Calculated properties

[TASK] Au₄NaKRb₂Se₂S₂ (No. 44): hole conductivity effective mass (directional harmonic mean) = 1.082 m_e
[r²SCAN] Sn₄AsI₂Br₃ (No. 12): hole conductivity effective mass (directional harmonic mean) = 0.150 m_e, frequency of the highest optical mode at Γ in the computed cell = 159.0 cm^-1, ΔE_mix vs. C2/m Sn₄AsI₅ and C2/m Sn₄AsBr₅ = 1.873 meV per atom
[GGA-PBEsol] ZnLiCsO₂ (No. 156): hole conductivity effective mass (directional harmonic mean) = 1.774 m_e, G_Hill = 39.71 GPa, Young's modulus E in the Hill approximation = 100.4 GPa, elastic stiffness coefficient c11 = 130.3 GPa, elastic stiffness coefficient c12 = 44.23 GPa
[GGA-PBEsol] Mg₅SrAs₄ (No. 164): hole conductivity effective mass (directional harmonic mean) = 0.199 m_e, G_Hill = 29.66 GPa, Young's modulus E in the Hill approximation = 75.16 GPa, elastic stiffness coefficient c11 = 97.50 GPa, elastic stiffness coefficient c12 = 43.30 GPa
[vdW-DF3-opt2] Hg2Zn4S3Se3 (P3m1): hole conductivity effective mass (directional harmonic mean) = 0.138 m_e
[MS2] RhLiSe₂ (No. 164): hole conductivity effective mass (directional harmonic mean) = 0.796 m_e
[DFT-LDA] Au2In2Se3S (Pm): hole conductivity effective mass (directional harmonic mean) = 0.580 m_e
[r²SCAN] BaCaOTe (P63mc): hole conductivity effective mass (directional harmonic mean) = 0.940 m_e
[GGA-PBEsol] Ca₂BaS₃ (No. 71): hole conductivity effective mass (directional harmonic mean) = 0.507 m_e, G_Hill = 32.60 GPa, Young's modulus E in the Hill approximation = 81.52 GPa, Poisson's ratio (Voigt–Reuss–Hill average) = 0.250, longitudinal acoustic velocity (polycrystalline average) = 5.373 km/s
[GGA-PBEsol] Al₂CuAgSe₄ (No. 82): hole conductivity effective mass (directional harmonic mean) = 0.356 m_e, G_Hill = 23.38 GPa, Young's modulus E in the Hill approximation = 62.89 GPa, elastic stiffness coefficient c11 = 88.04 GPa, elastic stiffness coefficient c12 = 56.95 GPa
[GGA-PBEsol] Sr₃BaO₈ (No. 71): hole conductivity effective mass (directional harmonic mean) = 2.458 m_e, frequency of the highest optical mode at Γ in the computed cell = 934.5 cm^-1
[rVV10] TiSe₂I₂ (No. 12) (remark: doubtful): hole conductivity effective mass (directional harmonic mean) = 1.309 m_e